compound, case, theory, remark, result
dissociative electron attachment to gas-phase TiO(OH) yielding Ti(OH)⁻ + O, -, CCSD(T)//ωB97X-D3(BJ), not checked against measurements; some of this molecule's thresholds have a large triples correction, thermodynamic threshold energy at 0 K 6.23 eV
the aqueous cleavage of the Si-C bond of Si(OH)F2-CH3 (a cluster model of a low-k organosilicate) by HF, "3 further explicit waters, etchant at 1 mol/L, associative path", DLPNO-CCSD(T)/CBS//B3LYP-D4 plus ωB97M-V/SMD solvation, this method missed its lab check; the change with temperature is unreliable, log10 of the Eyring rate constant per bond (s⁻¹) at 80 °C and 1 M etchant -11.7